## KZnInCl4 (space group Pnma)
HSE06 hybrid DFT results
theoretical band gap: 4.73 eV

## KSbO2 (space group C2/c)
r2SCAN+rVV10 results
theoretical band gap: 2.17 eV